First-principles data

Within LC-ωPBE + transition-state theory with a kT/h prefactor, a Ge_2Si≡Ge• centre near the interface of SiO2 on relaxed Si0.25Ge0.75(001) (0.5 Å into the Si0.25Ge0.75 from interface 2, total charge 0, reaction: Ge• + H2O → Ge-OH + H) (remark: one path at one site in one model; the bonds that change differ from those named; the released atom ends up bonded, not free; may include a change elsewhere in the stack; not checked against measurements) is found to have a log10 of the backward rate constant in s⁻¹, including ZPE correction, at 125 °C of -0.2 and a log10 of the backward rate constant in s⁻¹, including ZPE correction, at 400 °C of 5.4.
Within HISS + transition-state theory with a kT/h prefactor, Si• with Ge, O and Si back bonds near the interface of HfO2/SiO2 on Si0.75Ge0.25(001) coherently strained to Si (0.6 Å into the Si0.75Ge0.25 from interface 1, the upper (001) face of Si0.75Ge0.25 against SiO2, total charge -1, reaction: Si-H → bare Si + H in a nearby bond) (remark: one path at one site in one model; the bonds that change differ from those named; the same calculation in HSE06 missed its lab check) is found to have a log10 of the backward rate constant in s⁻¹, including ZPE correction, at 125 °C of 6.6 and a log10 of the backward rate constant in s⁻¹, including ZPE correction, at 400 °C of 9.4.
a threefold-coordinated Si atom (O_3≡Si•) near the interface of SiO2 on polar 4H-SiC faces (4.6 Å into the amorphous SiO2 from interface 1, the Si face, (0001), of 4H-SiC against SiO2, total charge +1, reaction: Si-H → bare Si + H on a nearby anion) was studied in HSE06 + transition-state theory with a kT/h prefactor (remark: one path at one site in one model; the products have a lower arrangement; this method missed its lab check), where its log10 of the backward rate constant in s⁻¹, including ZPE correction, at 125 °C equals 6.7 and its log10 of the backward rate constant in s⁻¹, including ZPE correction, at 400 °C equals 9.5.
an O vacancy near the interface of SiO2 on Si0.75Ge0.25(001) strained to Si (5.7 Å into the amorphous SiO2 from interface 1, total charge 0, reaction: Si-Si + a free H atom → Si• + H-Si, or a bridge of H) was studied in r²SCAN+rVV10 + transition-state theory with a kT/h prefactor (remark: one path at one site in one model; not checked against measurements), where its log10 of the backward rate constant in s⁻¹, including ZPE correction, at 125 °C equals -5.4 and its log10 of the backward rate constant in s⁻¹, including ZPE correction, at 400 °C equals 2.3.
Within HISS + transition-state theory with a kT/h prefactor, V_O near the GeO2/Ge(001) interface (1.9 Å into the amorphous GeO2 from interface 1, total charge +1, reaction: Ge-H-Ge → Ge-Ge + H on a nearby anion) (remark: one path at one site in one model; the products have a lower arrangement; not checked against measurements) is found to have a log10 of the backward rate constant in s⁻¹, including ZPE correction, at 125 °C of -17.2 and a log10 of the backward rate constant in s⁻¹, including ZPE correction, at 400 °C of -4.7.
Within r²SCAN + transition-state theory with a kT/h prefactor, oxygen vacancy near the interface of (0001)-oriented GaN with Al2SiO5 (2.4 Å into the amorphous Al2SiO5 from interface 1, the Ga face, (0001), of GaN against Al2SiO5, total charge +1, reaction: among the atoms of Si-H-Si, a step that breaks O-Al, O-Si, O-Al and Si-H and forms O-H, Al-O and Si-Si) (remark: one path at one site in one model; a more direct path may be much lower; the products have a lower arrangement; not checked against measurements) is found to have a log10 of the backward rate constant in s⁻¹, including ZPE correction, at 125 °C of -8.4 and a log10 of the backward rate constant in s⁻¹, including ZPE correction, at 400 °C of 0.5.
an O vacancy near the interface of orthorhombic Hf0.5Zr0.5O2(100) on amorphous SiO2 (1.8 Å into the amorphous SiO2 from interface 1, total charge 0, reaction: Si-Si + HF → Si-F + H-Si) was studied in r²SCAN+rVV10 + transition-state theory with a kT/h prefactor (remark: one path at one site in one model; an end point may not be fully relaxed; may include a change elsewhere in the stack; the path dips below its end; the products have a lower arrangement; not checked against measurements), where its log10 of the backward rate constant in s⁻¹, including ZPE correction, at 125 °C equals -7.6 and its log10 of the backward rate constant in s⁻¹, including ZPE correction, at 400 °C equals 1.0.
Within HISS + transition-state theory with a kT/h prefactor, vacant O site near the boundary between non-crystalline ZrO2 and non-crystalline Al2O3 (0.6 Å into the amorphous ZrO2 from interface 1, total charge 0, reaction: the O vacancy + H2 → 2 H on its cations) (remark: one path at one site in one model; the H2 is bound to the site; an end point may not be fully relaxed; more than one step, with one saddle converged; not checked against measurements) is found to have a log10 of the backward rate constant in s⁻¹, including ZPE correction, at 125 °C of -3.3 and a log10 of the backward rate constant in s⁻¹, including ZPE correction, at 400 °C of 3.5.